With DFT-HSE06, we obtain for IrAsSe (space group P2$_1$3) an E$_{form}$ of -0.7 eV atom⁻¹.

With r2SCAN+D4, we obtain for AgInS$_2$ (silver indium disulfide) (space group Pmn2$_1$) an E$_{form}$ of -0.5 eV atom⁻¹.

With SevenNet-0 (machine-learned potential), we obtain for Fe$_3$Co$_8$NiPd intermetallic (space group Cm) an E$_{form}$ of 0.0 eV atom⁻¹.

With DFT-HSE06, we obtain for Ca$_2$MgNi$_2$ intermetallic (space group Immm) (remark: doubtful: it includes the strain energy of another functional's geometry) an E$_{form}$ of -0.1 eV atom⁻¹.

With DFT-r2SCAN, we obtain for ordered Hf$_{0.5}$Ti$_{0.5}$Ni (space group P2$_1$/m) an E$_{form}$ of -0.5 eV atom⁻¹.

With PET-OMat-S (machine-learned potential), we obtain for TiAu$_2$ intermetallic (space group I4/mmm) an E$_{form}$ of -0.5 eV atom⁻¹.

Calculations on Co2Se3 (space group R-3c) with DFT-HSE06 (remark: doubtful: it includes the strain energy of another functional's geometry) yield an E$_{form}$ of -0.3 eV atom⁻¹.

Calculations on orthorhombic antiperovskite Sr$_3$SiO with BEEF-vdW (remark: doubtful: it includes the strain energy of another functional's geometry) yield an E$_{form}$ of -1.4 eV atom⁻¹.